| Compound | Symmetry | Functional | Result |
|---|---|---|---|
| orthorhombic Mg$_{3}$In$_{2}$Ga | Cmmm | r²SCAN | small-sphere absorption in water over the 400–700 nm range 6.6 μm²/μm³; small-sphere absorption in water over the 700–1350 nm range 2.8 μm²/μm³ |
| C20H10La2O18 | P-1 | r2SCAN+rVV10 | ΔE(VB1–VB2) 0.19 eV |